| Compound | Case | Functional | Remark | C-Al separation at the saddle point (bond formed in the reaction) [angstrom] | Al-F separation at the saddle point (bond formed in the reaction) [angstrom] | Interatomic Al-C distance in the activated complex (bond cleaved by the reaction) [angstrom] | Interatomic F-Al distance in the activated complex (bond cleaved by the reaction) [angstrom] | Lower bound on the magnitude of the transition-state imaginary frequency [1/cm] |
|---|---|---|---|---|---|---|---|---|
| fluorinated alpha-Al$_{2}$O$_{3}$(0001), 10.2 F/nm² | ligand transfer F* + AlCl(CH3)2 → CH3* + AlFCl(CH3), which hands CH3 to a top Al atom (originally bonded to 2 O and 2 F), lateral cell area of 1.37 nm² | r2SCAN+rVV10 | the starting site has a lower form | 1.95 | 1.73 | 3.05 | 1.89 | 61 |